Simulation summary

compound  symmetry  case  theory  remark  result
cubic Mo (molybdenum)  Im-3m, cubic  randomly distributed substitutional Nb on Mo sites, 12.0 defects per 100 lattice sites, static lattice, directionally averaged  LDA + Kubo-Greenwood on PBEsol geometries  -  residual electrical resistivity 3.0 uOhm cm; ρ_res/c (c = defect concentration) 0.25 μΩ cm per % of sites
cubic Al3Sc (scandium trialuminide)  Pm-3m, cubic  randomly distributed substitutional Cl on Al sites, Al-site fraction 4%, overall site fraction 2.9/100, no phonons, direction-averaged  r²SCAN + Kubo-Greenwood on PBEsol geometries  -  residual electrical resistivity 48.8 uOhm cm; ρ_res/c (c = defect concentration) 17 μΩ cm per % of sites
orthorhombic RhSi (rhodium silicide)  Pnma, orthorhombic  randomly distributed substitutional Cl on Si sites, Si-site fraction 12%, overall site fraction 6.0/100, no phonons, direction-averaged  r²SCAN + Kubo-Greenwood on PBEsol geometries  the host has few or slow carriers, so it may be off severalfold; a cell changed shape, which a film might not allow  residual electrical resistivity 273 uOhm cm; ρ_res/c (c = defect concentration) 46 μΩ cm per % of sites
hexagonal Ru (ruthenium)  P63/mmc, hexagonal  randomly distributed substitutional Br on Ru sites, 3.1 defects per 100 lattice sites, static lattice, directionally averaged  PBEsol + Kubo-Greenwood  -  residual electrical resistivity 30.7 uOhm cm; ρ_res/c (c = defect concentration) 9.8 μΩ cm per % of sites
NiAl  Pm-3m  randomly placed In atoms on Al sites, 6.1 per 100 lattice sites, or 12% of the Al sites, atoms at rest, averaged over directions  PBEsol + Kubo-Greenwood  the extrapolation to zero broadening is over 20% unsure  residual electrical resistivity 3.0 uOhm cm; ρ_res/c (c = defect concentration) 0.49 μΩ cm per % of sites
Ta2N  P-3m1  randomly placed F atoms on N sites, 12.1 per 100 lattice sites, or 36% of the N sites, atoms at rest, averaged over directions  r²SCAN + Kubo-Greenwood on PBEsol geometries  the lattice partly rebuilt itself on relaxing; a cell changed shape, which a film might not allow  residual electrical resistivity 181 uOhm cm; ρ_res/c (c = defect concentration) 15 μΩ cm per % of sites
cubic AlSc  Pm-3m, cubic  chemical (antisite) disorder, S = 0.00 on a scale from 0 (random) to 1 (ordered), ferromagnetic start, static atoms, directional average, majority and minority spin currents in parallel  PBEsol + Kubo-Greenwood  not checked against measurements; spin mixing could raise it; the lattice partly rebuilt itself on relaxing; a cell changed shape, which a film might not allow; relaxed without spin  residual electrical resistivity 169 uOhm cm
CuAl2  I4/mcm  randomly placed Pt atoms on Cu sites, 2.9 per 100 lattice sites, or 9% of the Cu sites, atoms at rest, averaged over directions  r²SCAN + Kubo-Greenwood on PBEsol geometries  -  residual electrical resistivity 6.1 uOhm cm; ρ_res/c (c = defect concentration) 2.1 μΩ cm per % of sites
LaSi2  I41/amd  antisite disorder, long-range order parameter 0.74, where 1 is ordered and 0 random, atoms at rest, averaged over directions  PBEsol + Kubo-Greenwood  not checked against measurements; from only two cells; the lattice partly rebuilt itself on relaxing; a cell changed shape, which a film might not allow; not fully relaxed  residual electrical resistivity 125 uOhm cm
Co65Ti35 in the amorphous state  -  melt-quenched, parallel starting moments, static atoms, Mott two-current combination  PBEsol + Kubo-Greenwood  this method missed its lab check on glasses; spin mixing could raise it; a learned potential made the glass  ρ0 149 uOhm cm
cubic RuAl (ruthenium aluminide)  Pm-3m, cubic  randomly distributed substitutional Ti on Al sites, Al-site fraction 12%, overall site fraction 6.1/100, no phonons, direction-averaged  r²SCAN + Kubo-Greenwood on PBEsol geometries  -  residual electrical resistivity 18.7 uOhm cm; ρ_res/c (c = defect concentration) 3.0 μΩ cm per % of sites
tetragonal Al3Ru2  I4/mmm, tetragonal  chemical (antisite) disorder, S = 0.75 on a scale from 0 (random) to 1 (ordered), ferromagnetic start, static atoms, directional average, majority and minority spin currents in parallel  LDA + Kubo-Greenwood on PBEsol geometries  not checked against measurements; spin mixing could raise it; the true value may be far higher, owing to localization; relaxed without spin  residual electrical resistivity 287 uOhm cm
cubic Rh (rhodium)  Fm-3m, cubic  randomly distributed substitutional Ar on Rh sites, 2.9 defects per 100 lattice sites, static lattice, directionally averaged  PBEsol + Kubo-Greenwood  -  residual electrical resistivity 11.7 uOhm cm; ρ_res/c (c = defect concentration) 4.1 μΩ cm per % of sites
tetragonal FeSi2 (iron disilicide)  P4/mmm, tetragonal  randomly located silicon vacancy defects (V_Si), defects on 6.2 out of 100 sites in the crystal or 9% of silicon positions, ferromagnetic start, no atomic motion, orientational average, majority and minority spins conducting in parallel  r²SCAN + Kubo-Greenwood on PBEsol geometries  spin mixing could raise it; the host has few or slow carriers, so it may be off severalfold; some moments ended antiparallel, which may not be the lowest order; not fully relaxed; this functional tends to overestimate metals' moments  residual electrical resistivity 161 uOhm cm; ρ_res/c (c = defect concentration) 26 μΩ cm per % of sites
ZrAl  Cmcm  antisite disorder, long-range order parameter 0.00, where 1 is ordered and 0 random, atoms at rest, averaged over directions  PBEsol + Kubo-Greenwood  not checked against measurements; the lattice partly rebuilt itself on relaxing; a cell changed shape, which a film might not allow  residual electrical resistivity 175 uOhm cm
hexagonal Al3Zr4  P6/mmm, hexagonal  randomly distributed substitutional Zr on Al sites, Al-site fraction 14%, overall site fraction 6.2/100, no phonons, direction-averaged  r²SCAN + Kubo-Greenwood on PBEsol geometries  -  residual electrical resistivity 118 uOhm cm; ρ_res/c (c = defect concentration) 19 μΩ cm per % of sites
cubic W (tungsten)  Im-3m, cubic  randomly distributed substitutional Sb on W sites, 12.0 defects per 100 lattice sites, static lattice, directionally averaged  LDA + Kubo-Greenwood on PBEsol geometries  spin-orbit coupling, which is left out, would probably raise it  residual electrical resistivity 112 uOhm cm; ρ_res/c (c = defect concentration) 9.3 μΩ cm per % of sites